Crystal	Symmetry	System	Theory	Remark	Hf-177 isotropic HFCC [MHz]	¹⁷⁷Hf dipolar HFC A_dip (A∥ = A_iso + 2A_dip) [MHz]
hafnium(IV) oxide (HfO2)	Pca2_1	fluorine-lanthanum pair (FO–LaHf), charge -1, spin 1/2, on the O site with 3 Hf at a mean 2.10 Å, about C1 symmetry, nucleus: Hf with 7 O at 2.06 to 2.22 Å, 3.36 Å from the atom with the most spin	DD-PBE0 on HSE06 geometries	hardly checked against measurements for such a metal; this charge is never the stable one; the electron may be partly the host's own; the orbital term is left out, and may be large; the isotropic part lacks core polarization	29.4	-0.92